Computed values

crystal & case & theory & remark & Arrhenius E$_{des}$ for intact molecular desorption at 250 °C [eV] & log10 of the molecular desorption rate constant in s⁻¹ at 150 °C & log10 of the molecular desorption rate constant in s⁻¹ at 250 °C & log10 of the molecular desorption rate constant in s⁻¹ at 350 °C \\
\hline
OH-terminated amorphous SiO$_2$ (4.1 OH nm⁻²) & tetraisopropoxohafnium adsorbed on a full inhibitor layer of acetic acid (bound by AcOH + OH* → C2H3O2* + H2O; 3.4 per nm²), 1.45 nm² of surface per supercell & transition-state theory on optB88-vdW//r²SCAN+rVV10 & not checked against measurements; one patch of a glass that a learned potential made; the slab has a lower form; with estimated vibrations & 1.86 & 0.9 & 5.2 & 8.0 \\